Calculated properties

crystal	symmetry	theory	anisotropy constant K [MJ/m³]	magnetic anisotropy ΔE [meV per magnetic atom]
NaBa4Ru3O12	P63mc	r2SCAN+SOC	0.54	0.31
tetragonal V2MnFeIr2Al2	No. 115	r2SCAN+SOC	0.62	0.40